First-principles data

Formula	Space group	Case	Method	Remark	Result
free pair of neutral silicon and xenon atoms	-	lowest-energy state found, classical scattering from the repulsive branch, Si incident on Xe at rest, as a function of laboratory energy	scalar-relativistic r2SCAN	not checked against measurements	−(1/N)(dE/dx)_n at E = 121 eV 163 eV Å²; −(1/N)(dE/dx)_n at E = 364 eV 276 eV Å²; −(1/N)(dE/dx)_n at E = 1214 eV 456 eV Å²; −(1/N)(dE/dx)_n at E = 3642 eV 642 eV Å²
cubic Au	Fm$\bar{3}$m	$\mathrm{Co_{Au}}$ defect	r2SCAN	the same calculation in PBEsol missed its lab check	principal value of the isotropic elastic dipole tensor, P (positive = expansive) -4.1 eV
monoclinic ZrO$_{2}$	-	$\mathrm{Pd_{Zr}}$ defect	r2SCAN	the spin is unsure	number of unpaired spins in charge state 0 0.0; number of unpaired spins in charge state -1 1; number of unpaired spins in charge state -2 0.0; number of unpaired spins in charge state -3 1; number of unpaired spins in charge state -4 0.0; μ_Pd in the PAW sphere at defect charge state q = -1 0.64 μ_B
bare (001) face of TiSi$_{2}$ in the C54 structure (Strukturbericht notation)	-	reaction Hf(NMe2)4 → C8H23HfN4* + H* (by C-H scission; Hf(NMe2)4 = tetrakis(dimethylamido)hafnium) at a full inhibitor layer of butylphosphonic acid (bound by BuPO3H2 → PC4H10O3* + H*; 3.8 per nm²), slab cell with a surface area of 1.57 nm²	rev-vdW-DF2//r2SCAN+rVV10	not checked against measurements; an unconfirmed saddle; the slab has a lower form	saddle-point energy relative to the isolated reactants 1.04 eV; activation barrier from the adsorbed state 1.77 eV; ΔE$_{TS}$ = E$_{TS}$(with inhibitor) − E$_{TS}$(without inhibitor), best site on each surface 3.30 eV
gas-phase dissociation Ni(CO)3(thf) → Ni(CO)2(thf) + CO	-	thf: tetrahydrofuran	r2SCAN-D4//ωB97X-D3(BJ)	not checked against measurements	BDE(0 K) 1.34 eV
gaseous SnBr3	-	name: tin tribromide	ωB97M-V//ωB97X-D3(BJ)	not checked against measurements	vertical IE 9.10 eV; adiabatic ionization potential 8.26 eV; E(neutral) − E(anion) with both at the neutral equilibrium geometry 3.29 eV; adiabatic electron affinity (AEA) 4.01 eV; negative-ion vertical detachment energy 4.41 eV
cubic diamond (C)	-	$\mathrm{Cl_{i}}$ defect, N$_{defect}$ = 1e20 cm^-3, charge state -1, free-carrier scattering omitted	r2SCAN + T-matrix and Boltzmann transport	this method missed its lab check on dopants that give free carriers	phonon thermal conductivity at 300 K including only the defect's force-constant perturbation and not its mass 873 W/mK
a free-standing (-111) film of 6 cation layers cut from monoclinic (P21/c) Hf0.5Zr0.5O2	-	Hf and Zr in alternate planes, bare, doped with 1 Ti for Hf per 44 Å² cell, dopants in the outermost cation layer	r2SCAN on r2SCAN+rVV10 geometries	not checked against measurements	dissolution energy of rutile TiO$_{2}$ with displaced host cations forming monoclinic HfO$_{2}$ 0.076 eV per Ti; doping-induced shift of the dopant-side vacuum level relative to the far-side vacuum level 0.18 eV
tetragonal HfSiO$_{4}$	I4$_{1}$/amd	$\mathrm{V_{Hf}}$ defect, spin-polarized, total moment 1 μB at charge state -3 and 0 μB at charge state -4	HISS	one charge is never the lowest (negative U)	ΔQ (-3/-4) 2.70 amu^½ Å; peak atomic displacement for the -3/-4 charge-state pair 0.18 Å
the gas-phase reaction MoCpEt(CO)3 → MoCpH(CO)3 + C2H4	-	-	PBE0-D3(BJ)	not checked against measurements	reaction enthalpy at 298 K 58.3 kJ mol⁻¹; reaction entropy at 298 K and 1 bar 172 J/(mol K)
gaseous TaOF	-	name: fluorooxotantalum	B2GP-PLYP-D3(BJ)//ωB97X-D3(BJ)	-	singlet–triplet electronic energy gap (E$_{T}$ − E$_{S}$) 0.19 eV
amorphous Ga-Zn oxide (Ga:Zn = 1:2)	-	O atom (bonded to 4 Zn; 3.67 Å from the defect) at interstitial H (charge -1; as a hydroxyl; nearest metals Zn at 2.4 Å, Ga at 2.5 Å, Zn at 2.5 Å, Zn at 2.5 Å and Ga at 3.0 Å)	LAK on r2SCAN geometries	such values missed their lab check; a learned potential made the glass; metals trap two of the electrons, and in HSE06 such forms are almost never as stable as charge +1; the sign means little, as η is near 1	nuclear quadrupole coupling constant C_Q of ¹⁷O -2.38 MHz
an isolated pair of neutral Mo and In atoms	-	lowest electronic state found, positive if the In end is positive	scalar-relativistic r2SCAN	-	electric dipole moment at an internuclear distance of 0.35 Å -4.86 D; electric dipole moment at an internuclear distance of 0.4 Å -1.40 D; electric dipole moment at an internuclear distance of 0.45 Å -2.42 D; electric dipole moment at an internuclear distance of 0.5 Å -3.45 D; electric dipole moment at an internuclear distance of 0.6 Å -4.89 D; electric dipole moment at an internuclear distance of 0.7 Å -4.49 D
clean ($\bar{1}$11) face of HfO$_{2}$ in the monoclinic phase	-	surface Hf atom (bonded to 6 O, and to O of the adsorbate; 1.3 Å below the adsorbate-free surface's top heavy atom; one of 2 alike) beside reacted acetylacetone (enol) (split into C5H7O2 (on Hf) and H (on O)), areal coverage of 0.76 per square nanometer	HSE06 ΔSCF on r2SCAN+rVV10 geometries	its lab check passed, but had no case like this; other products may be lower; less sure for a transition metal in a compound	E$_{B}$(Hf 4f7/2) − E$_{B}$(substrate Hf 4f7/2) 0.11 eV
amorphous oxide with a metal composition of In:Ga:Zn = 5:1:6	-	O atom (neighbours Zn at 1.95 Å (which has 4 O), In at 2.10 Å (4 O), In at 2.14 Å (5 O); 2.85 Å from the defect) at an O vacancy (charge +1; the missing O was bonded to 3 In and 1 Zn; nearest metals Zn at 1.8 Å, In at 2.3 Å, In at 2.5 Å, In at 2.8 Å and In at 2.9 Å)	LAK on r2SCAN geometries	not checked against measurements; a learned potential made the glass; it may ionize in a larger cell; this form is never the stable one in HSE06	Fermi contact coupling A$_{iso}$ of ¹⁷O -64.1 MHz; ¹⁷O hyperfine tensor eigenvalue closest to zero -53.0 MHz; ¹⁷O hyperfine coupling A$_{yy}$ (intermediate-magnitude principal value) -53.1 MHz; largest-magnitude principal value of the ¹⁷O hyperfine tensor -86.1 MHz
clean, unfunctionalized surface of amorphous Al$_{2}$O$_{3}$	-	bis(ethylcyclopentadienyl)ruthenium adsorbed on a full inhibitor layer of (dimethylamino)trimethylsilane (bound by SiMe3(NMe2) → SiC4H12N* + CH3*; 0.9 per nm²), slab cell with a surface area of 1.11 nm²	r2SCAN+rVV10	not checked against measurements; one patch of a glass that a learned potential made	molecular ΔE$_{ads}$ (negative for binding) -1.22 eV
hexagonal NbSi$_{2}$	P6$_{2}$22	substrate-free layer, 0.22 nm thick, parallel to the (0001) plane, 1 atomic layer, in a competing nonmagnetic state	PBEsol on rescaled r2SCAN geometries	not checked against measurements; another spin state competes	ballistic Landauer conductance normalised to cross-sectional area (current parallel to [11$\bar{2}$0], 300 K) 1.76 ×10¹⁵ S/m²; ballistic Landauer conductance normalised to cross-sectional area (current parallel to [10$\bar{1}$0], 300 K) 1.83 ×10¹⁵ S/m²
Si	Fd-3m	ordered alloy with Ti on 1 of 16 Si sites, neutral Si15Ti cell of symmetry F-43m, in tension along [111], other stresses relaxed	PBEsol	not checked against measurements; earlier instabilities weren't tested	ideal tensile strength (first maximum of the true stress) 16.6 GPa; ε$_{eng}$ at peak tensile stress 18.6 %; relative change in theoretical tensile strength σ$_{th}$ vs. the pure host -17.8 %
bare W(110)	-	bis(cyclopentadienyl)dihydridomolybdenum adsorbed on a full inhibitor layer of acetylacetone (enol) (bound by Hacac → C5H7O2* + ½ H2; 2.7 per nm²), less one molecule per cell,, 1.48 nm² cell	rev-vdW-DF2//r2SCAN+rVV10	not checked against measurements	molecular ΔE$_{ads}$ (negative for binding) -2.08 eV
gas-phase dissociative electron attachment e⁻ + Hdmae → CH2NMe2⁻ + CH2OH	-	parent molecule: 2-dimethylaminoethanol	PBE0-D3(BJ)//ωB97X-D3(BJ)	not checked against measurements	0 K thermochemical threshold energy 3.66 eV
Ru(0001) with adsorbed CH$_{2}$ICHO	-	-	rev-vdW-DF2	this method missed its lab check; some starts fell apart, so it may be short-lived	adsorption energy ΔE$_{ads}$ (exothermic negative) -2.14 eV; ΔE$_{form}$ (ref. H$_{2}$O(g), CH$_{4}$(g), HI(g), H$_{2}$(g)) 1.01 eV
an isolated pair of neutral Be and K atoms	-	lowest electronic state found, head-on collision, by centre-of-mass energy	scalar-relativistic ωB97M-V	not checked against measurements	turning-point distance for a collision energy of 1 eV 2.356 Å; turning-point distance for a collision energy of 3 eV 1.869 Å; turning-point distance for a collision energy of 10 eV 1.326 Å; turning-point distance for a collision energy of 30 eV 1.006 Å; turning-point distance for a collision energy of 100 eV 0.707 Å; turning-point distance for a collision energy of 300 eV 0.4576 Å
short-circuited TiN(110)/wurtzite AlN(0001)/TiN(110) capacitor	-	monodomain ferroelectric 8 cation layers thick, rocksalt-structured TiN strained to be commensurate with it, sharp interfaces	r2SCAN+rVV10	not checked against measurements; the electrode is strained by up to 6.0%	P$_{z}$(film center)/P$_{z}$(bulk) 97 %
pristine GaN(10$\bar{1}$0)	-	C atom (in C2H3O2; bonded to 2 O and C) of reacted acetic acid (split into C2H3O2 (on Ga) and H (on N)), areal coverage of 1.01 per square nanometer	r2SCAN ΔSCF on r2SCAN+rVV10 geometries	its lab check passed, but had no case like this; other products may be lower; less sure, as electrons probably drifted into a level that the hole pulls down	C 1s core-electron binding energy (CEBE) from the adsorbate-free substrate's vacuum level on a scale anchored to one measured line 293.63 eV